Computed values

| compound | case | theory | remark | isotropic ¹⁴N hyperfine coupling a [MHz] | axial ¹⁴N hyperfine coupling b (A∥ = a + 2b) [MHz] |
|---|---|---|---|---|---|
| w-aluminium nitride | S_N-V_N complex, charge -1, spin 1/2, about C1 symmetry, nucleus: N with 4 Al at 1.86 to 1.97 Å, 1.97 Å from the atom with the most spin | r²SCAN on HSE06 geometries | in a test radical the isotropic part was over 25% off the all-electron value | 32.6 | 2.53 |